Simulation summary

Al4 Fe7 Ga1 (No. 164) by DFT (r2SCAN) → formation energy -0.17 eV per atom
Hg3 S2 Se1 Tl6 (No. 12) by r2SCAN+rVV10 → resistivity–mean free path product along the worst axis 53.8 ×10⁻¹⁶ Ω m²